Calculated properties

DFT (r2SCAN) predicts that NaTlRe₂O₈ in I-4 has a density of 6.17 g/cm³, an energy above competing phases of 20 meV/atom and a cohesive energy of 5.22 eV/atom.